r2SCAN+rVV10 gives orthorhombic InGaN$_{2}$ (100) [wurtzite (11-20)] covered by hexagonal Mo$_{2}$GaC (0001) a shortest nearest-neighbour distance across the interface of 2.08 Å and an interface dipole of 1.01 eV.
r2SCAN+rVV10 gives orthorhombic InPO$_{4}$ (011) covered by cubic HfW$_{2}$ (100) a shortest nearest-neighbour distance across the interface of 2.04 Å and an interface dipole of -1.39 eV.
r2SCAN+rVV10 gives tetragonal Cu$_{2}$HgGeS$_{4}$ (001) covered by tetragonal HfSiS (001) a shortest nearest-neighbour distance across the interface of 2.33 Å and an interface dipole of -0.28 eV.
r2SCAN+rVV10 predicts that rhombohedral NaInS$_{2}$ (10$\bar{1}$4) covered by rhombohedral Pd$_{20}$Te$_{7}$ (01$\bar{1}$2) has a shortest nearest-neighbour distance across the interface of 2.35 Å and an interface dipole of 0.39 eV.